Simulation summary

[r2SCAN+rVV10] anatase TiO2(101) fluorinated to 10.3 F per nm², reaction Ti* + F* + Sn(acac)2(g) → Ti(acac)* + SnF(acac)(g) at a top Ti atom (originally bonded to 4 O and 2 F), 1.16 nm² slab cell (remark: not checked against measurements): ΔE_rxn for the ligand-uptake step = -0.45 eV
[RPBE//r2SCAN+rVV10] β-ZrF4(-111), reaction Zr* + F* + CH4(g) → Zr(CH3)* + HF(g) at a top Zr atom (originally bonded to 6 F), 1.80 nm² cell (remark: not checked against measurements): ΔE_rxn for the ligand-uptake step = 2.54 eV
[HSE06-D3(BJ)//r2SCAN+rVV10] amorphous HfO2 with 6.7 F per nm², reaction Hf(HCOO)* + F* + HCOOH(g) → Hf(HCOO)2* + HF(g) at a top Hf atom (originally bonded to 5 F and 1 O), 1.19 nm² cell (remark: not checked against measurements; one patch of a glass that a learned potential made; the surface is metastable, as it has a lower form): ΔE_rxn for the ligand-uptake step = -0.61 eV
[r2SCAN+rVV10] α-AlF3 (11-20) surface, reaction Al* + F* + Al(CH3)3(g) → Al(CH3)* + AlF(CH3)2(g) at a top Al atom (originally bonded to 5 F), 1.39 nm² slab cell (remark: not checked against measurements): ΔE_rxn for the ligand-uptake step = -0.29 eV